Computed values

Formula  Case  Functional  Remark  Classical e⁻ capture barrier (CCD curve crossing, q_initial = +2) [eV]  Marcus electron-capture barrier, q = +2 [eV]
monoclinic HfO2  tungsten atom occupying a hafnium lattice site adjacent to a hafnium-site vacancy (W_Hf–V_Hf), N↑ − N↓ equivalent to 2 μB at q = +2 and 1 μB at q = +1  r²SCAN  the same atoms are lower as another defect; the pair isn't bound at some charges; from an extrapolated curve; such barriers missed their lab check, and real ones can be far lower  1.97  1.89